Computed values

compound  method  remark  migration barrier of the interstitial B (along [0001]) [eV]  migration barrier of the interstitial B (along [4-510]) [eV]
B diffusion along the Σ7 (21-30)[0001] symmetric tilt grain boundary in hcp Ru  DFT (PBEsol)  the same calculation in r2SCAN missed its lab check  1.24  2.46